Calculated properties

| formula | symmetry | functional | electron effective mass m* [mₑ] |
|---|---|---|---|
| MgCu₂SiSe₂Te₂ | C2 | DFT (LDA) | 0.10 |
| MgCdSn2As4 | I-4 | DFT-HSE06 | 0.06 |
| CdB₂GeO₆ | R3̄ | DFT-r2SCAN | 0.48 |
| PbBaF₄ | P4/mmm | DFT-PBEsol | 0.52 |
| MoLuN₃ | Ama2 | r2SCAN+rVV10 | 1.02 |
| TlNaFr₂F₆ | Fm3̄m | LDA+SOC | 0.55 |
| vacancy-ordered double perovskite Cs₂TeCl₆ | - | mBJ | 1.00 |
| GaNaPH | P3m1 | DFT-r2SCAN | 0.31 |